First-principles data

crystal & space group & case & functional & remark & energy of substitution [eV] \\
\hline
A15 V3Si & Pm-3n & Ru substituting for V, 1 in 24 & OFR2 & doubtful: it includes the strain energy of another functional's geometry & -1.00 \\